Simulation summary

Formula & System & Functional & ¹⁴N Fermi contact hyperfine constant [MHz] & Axial part b of the ¹⁴N hyperfine interaction (A∥ = a_iso + 2b) [MHz] & ¹⁴N quadrupole coupling constant e²qQ/h [MHz] & net spin within the atom's Voronoi cell [electrons] \\
\hline
wurtzite aluminum nitride & B–Sc defect pair (B(Al)–Sc(Al)), charge -1, spin 1/2, about C1 symmetry, nucleus: N with 4 Al at 1.88 to 1.93 Å, 3.54 Å from the atom with the most spin & PBEsol on HSE06 geometries & 37.1 & 1.16 & 0.31 & 0.052 \\